Calculated properties

| formula | system | theory | remark | kt² [%] |
|---|---|---|---|---|
| Sc-doped wurtzite AlN with Sc on 27.1% of cation sites | (0001)-oriented film at +1% biaxial strain, single Al35Sc13N48 special quasirandom structure | PBEsol | the same calculation in r2SCAN+rVV10 missed its lab check | 24.6 |
| La-doped wurtzite Al0.75Sc0.25N with La on 12.5% of cation sites | fully relaxed Al30Sc12La6N48 supercell, one special quasi-random structure | PBEsol | the same calculation in r2SCAN+rVV10 missed its lab check | 16.0 |
| Be-doped wurtzite Zn0.67Mg0.33O with Be on 8.33% of cation sites | fully relaxed Zn28Mg16Be4O48 supercell, one special quasi-random structure | r2SCAN | not checked against measurements | 11.7 |
| In-doped wurtzite Al0.75Sc0.25N with In on 8.33% of cation sites | fully relaxed Al32Sc12In4N48 supercell, one special quasi-random structure | r²SCAN+rVV10 | this method missed its lab check | 13.8 |
| B-doped wurtzite AlN with B on 4.17% of cation sites | fully relaxed Al46B2N48 supercell, one special quasi-random structure | r2SCAN | the same calculation in r2SCAN+rVV10 missed its lab check | 5.9 |
| Be-doped wurtzite ZnO with Be on 8.33% of cation sites | (0001)-oriented film at -1% biaxial strain, single Zn44Be4O48 special quasirandom structure | PBEsol | not checked against measurements | 5.0 |
| wurtzite-type GaN with beryllium substituted on 8.33% and germanium on 8.33% of the cation sites | fully relaxed Ga40Be4Ge4N48 supercell, one special quasi-random structure | LDA | not checked against measurements | 1.3 |
| wurtzite Al0.67Sc0.33N with Y on 8.33% of the cation sites | (0001) film at +2% biaxial strain, one quasi-random Al28Sc16Y4N48 cell | PBEsol | the same calculation in r2SCAN+rVV10 missed its lab check | 39.5 |
| wurtzite AlN with Zn on 12.5% of the cation sites and compensating vacancies on 4.17% of the N sites | stress-free, one quasi-random Al42Zn6N46 cell | LDA | the same calculation in r2SCAN+rVV10 missed its lab check | 7.9 |
| Y-doped wurtzite Al0.75Sc0.25N with Y on 4.17% of cation sites | fully relaxed Al34Sc12Y2N48 supercell, one special quasi-random structure | r²SCAN+rVV10 | this method missed its lab check | 15.9 |
| wurtzite-type GaN with calcium substituted on 33.3% and tantalum on 16.7% of the cation sites | fully relaxed Ga24Ca16Ta8N48 supercell, one special quasi-random structure | PBEsol | not checked against measurements; functionals disagree widely | 9.7 |
| wurtzite Al0.83Sc0.17N with Ga on 8.33% of the cation sites | stress-free, one quasi-random Al36Sc8Ga4N48 cell | PBEsol | the same calculation in r2SCAN+rVV10 missed its lab check | 11.9 |
| Cd-doped wurtzite ZnS with Cd on 25% of cation sites | fully relaxed Zn36Cd12S48 supercell, one special quasi-random structure | r²SCAN+rVV10 | not checked against measurements | 0.9 |
| wurtzite AlN with B on 16.7% of the cation sites, with the dopants filling adjacent basal planes in turn | stress-free, Al40B8N48 cell | HSE06 | the same calculation in r2SCAN+rVV10 missed its lab check | 7.5 |
| Ga-doped wurtzite Al0.67Sc0.33N with Ga on 16.7% of cation sites | (0001)-oriented film at 0% biaxial strain, single Al24Sc16Ga8N48 special quasirandom structure | r²SCAN+rVV10 | this method missed its lab check | 17.9 |
| wurtzite-type ZnO with sodium substituted on 4.17% and boron on 4.17% of the cation sites | fully relaxed Zn44Na2B2O48 supercell, one special quasi-random structure | r²SCAN+rVV10 | not checked against measurements | 7.8 |